Calculated properties

bilayer of α-In2Se3 (fourfold side up) on α-In2Se3 (fourfold side down) midway between AbBcA BaCcB and AbBcA CbAaC stacking, at +2% biaxial strain, sites lettered from the bottom, anions in capitals / optB86b-vdW (remark: not checked against measurements; sensitive to the choice of valence shells) / energy relative to AbBcA BaCcB stacking 27.70 meV per unit cell / interlayer spacing between the facing atomic planes 3.027 Å